Computed values

Formula	System	Method	Remark	Segregation energy from its most stable site in bulk Ru (negative if bound) [eV]
Al diffusion along the coincidence interface of Ru(0001) with Si-terminated 3C-SiC(111)	lattices matched 4:3 by surface cells, in-plane rotation 30°, SiC lattice strained to fit by 1.4% and 1.4%	RPBE	the same calculation in r2SCAN missed its lab check; an idealized interface; metastable, as the host can rebuild around the defect	-0.57
O diffusion along the (11-24)[1-100] symmetric tilt grain boundary in hcp Ru	-	DFT (r2SCAN)	this method missed its lab check	-1.96
H diffusion along the coincidence interface of Ru(0001) with Ta-terminated WC-type TaN(0001)	lattices matched 16:13 by surface cells, in-plane rotation 13.9°, TaN lattice strained to fit by 2.2% and 2.2%	RPBE	the same calculation in r2SCAN missed its lab check; an idealized interface	-0.47